Calculated properties

the gas-phase dissociative electron attachment e⁻ + MoH2F2 → MoHF2⁻ + H
functional: CCSD(T)//ωB97X-D3(BJ)
remark: not checked against measurements; a ground state's spin is unsure
thermodynamic energy threshold E_thr at 0 K: 1.16 eV

GeCl(OH) + Cl⁺ + 2e⁻ channel in the electron ionization of gas-phase GeCl2(OH)
functional: B2GP-PLYP-D3(BJ)//ωB97X-D3(BJ)
remark: not checked against measurements
thermodynamic energy threshold E_thr at 0 K: 14.68 eV

gas-phase dissociative ionization e⁻ + Si(NEt2)(OMe)3 → Si(OMe)3 + NEt2⁺ (rearranged) + 2 e⁻
functional: ωB97M-V//ωB97X-D3(BJ)
remark: not checked against measurements
thermodynamic energy threshold E_thr at 0 K: 9.53 eV

loss of Br⁻ from CFClBr on gas-phase electron attachment to leave neutral CFCl
functional: CCSD(T)//ωB97X-D3(BJ)
remark: not checked against measurements
thermodynamic energy threshold E_thr at 0 K: -1.49 eV

dissociative electron attachment to gas-phase TaO(OH)3 yielding Ta(OH)3⁻ + O
functional: r²SCAN-D4//ωB97X-D3(BJ)
remark: not checked against measurements
thermodynamic energy threshold E_thr at 0 K: 8.30 eV

O⁻ formation from gaseous GeOI by electron-induced ion-pair dissociation, leaving GeI⁺
functional: B2GP-PLYP-D3(BJ)//ωB97X-D3(BJ)
remark: not checked against measurements
thermodynamic energy threshold E_thr at 0 K: 9.83 eV

AsCl2⁺ formation from gas-phase AsFCl2 (e⁻ + AsFCl2 → AsCl2⁺ + F + 2e⁻)
functional: B2GP-PLYP-D3(BJ)//ωB97X-D3(BJ)
remark: not checked against measurements
thermodynamic energy threshold E_thr at 0 K: 13.08 eV

gas-phase dissociative ionization e⁻ + ZnMe2(NHMe2) → ZnMe2⁺ + HNMe2 + 2 e⁻
functional: B2GP-PLYP-D3(BJ)//ωB97X-D3(BJ)
remark: not checked against measurements
thermodynamic energy threshold E_thr at 0 K: 9.31 eV

gas-phase ion-pair formation e⁻ + OsCp2 → OsCp⁺ + Cp⁻ + e⁻
functional: ωB97M-V//ωB97X-D3(BJ)
remark: not checked against measurements
thermodynamic energy threshold E_thr at 0 K: 11.04 eV

gas-phase dissociative electron attachment e⁻ + Mo(cod)(CO)4 → Mo(cod)(CO)3⁻ + CO, cod: 1,5-cyclooctadiene
functional: PBE0-D3(BJ)//ωB97X-D3(BJ)
remark: not checked against measurements
thermodynamic energy threshold E_thr at 0 K: 0.19 eV

the gas-phase ion-pair formation e⁻ + SbH2(tBu) → SbH2⁻ + tBu⁺ + e⁻
functional: CCSD(T)//ωB97X-D3(BJ)
remark: not checked against measurements
thermodynamic energy threshold E_thr at 0 K: 7.56 eV

PdF3⁺ formation from gas-phase PdF4 (e⁻ + PdF4 → PdF3⁺ + F + 2e⁻)
functional: CCSD(T)//ωB97X-D3(BJ)
remark: not checked against measurements; a ground state's spin is unsure
thermodynamic energy threshold E_thr at 0 K: 13.79 eV

the gas-phase dissociative electron attachment e⁻ + CoEt(CO)3 → CoEt(CO)2⁻ (rearranged) + CO
functional: ωB97M-V//ωB97X-D3(BJ)
remark: not checked against measurements; the double hybrid and the other functionals disagree; spin-contaminated
thermodynamic energy threshold E_thr at 0 K: 0.03 eV

loss of O⁻ from LuOCl on gas-phase electron attachment to leave neutral LuCl
functional: r²SCAN-D4//ωB97X-D3(BJ)
remark: not checked against measurements
thermodynamic energy threshold E_thr at 0 K: 4.64 eV

gas-phase dissociative electron attachment e⁻ + GeMeF → GeMe⁻ + F
functional: PBE0-D3(BJ)//ωB97X-D3(BJ)
remark: not checked against measurements
thermodynamic energy threshold E_thr at 0 K: 4.46 eV

gas-phase dissociative electron attachment e⁻ + EtCOOH → C2H5 + HOCO⁻, parent molecule: propionic acid
functional: CCSD(T)//ωB97X-D3(BJ)
remark: not checked against measurements
thermodynamic energy threshold E_thr at 0 K: 2.51 eV